Computed values

With SCAN, we obtain for HfVO4 in Pc a calculated band gap of 0.53 eV. Calculations on the (11-20) surface of InGaAlAs3 in P3m1 (8.3 Å film) with HSE06@PBE yield a calculated band gap of 1.76 eV.